DFT results

Formula & Space group & Method & Result \\
\hline
ordered Ba$_{0.25}$Sr$_{0.75}$Te & P4/mmm & DFT (r2SCAN) & crystallographic density D$_{x}$ 4.797 g/cc; ⟨d$_{NN}$⟩ 3.354 Å; a-axis length 4.816 Å; c 13.59 Å; average distance from the Sr site to its 6 nearest neighbors 3.394 Å \\
ZnMg$_{2}$Pd$_{9}$ & P$\bar{3}$m1 & DFT (r2SCAN) & crystallographic density D$_{x}$ 9.914 g/cc; ⟨d$_{NN}$⟩ 2.742 Å; a-axis length 5.537 Å; c 6.762 Å; average distance from Zn to its 12 nearest neighbors 2.751 Å; average distance from Mg to its 12 nearest neighbors 2.773 Å \\
ordered PbGe$_{3.5}$Si$_{1.5}$ & P3m1 & DFT (r2SCAN) & crystallographic density D$_{x}$ 5.638 g/cc; ⟨d$_{NN}$⟩ 2.466 Å; a-axis length 4.087 Å; c 20.51 Å; average distance from the Pb site to its 4 nearest neighbors 2.644 Å \\
RuNi3Ge2 & P4mm & DFT (r2SCAN) & crystallographic density D$_{x}$ 9.346 g/cc; ⟨d$_{NN}$⟩ 2.362 Å; a-axis length 3.497 Å; c 6.139 Å; average distance from the Ru site to its 13 nearest neighbors 2.772 Å \\
Ga$_{4}$PAsSb$_{2}$ & Pmm2 & hybrid DFT (HSE06) & crystallographic density D$_{x}$ 5.194 g/cc; ⟨d$_{NN}$⟩ 2.516 Å; a-axis length 4.143 Å; unit-cell parameter b 4.144 Å; c 11.70 Å; average distance from the Ga site to its 4 nearest neighbors 2.538 Å \\
BeMgC$_{4}$ & Cmmm & r²SCAN+rVV10 & crystallographic density D$_{x}$ 2.010 g/cc; ⟨d$_{NN}$⟩ 1.488 Å; average distance from Mg to its 2 nearest neighbors 2.200 Å; average distance from Be to its 2 nearest neighbors 1.740 Å \\
LaMoN3 & P21/m & hybrid DFT (HSE06) & crystallographic density D$_{x}$ 5.505 g/cc; ⟨d$_{NN}$⟩ 1.969 Å; a-axis length 5.787 Å; unit-cell parameter b 3.877 Å; c 7.868 Å; conventional unit-cell parameter β 108.9 ° \\
Mg6TeS5 & Pm & DFT (r2SCAN) & crystallographic density D$_{x}$ 2.470 g/cc; ⟨d$_{NN}$⟩ 2.475 Å; a-axis length 7.103 Å; unit-cell parameter b 4.109 Å; c 10.27 Å; conventional unit-cell parameter β 103.4 ° \\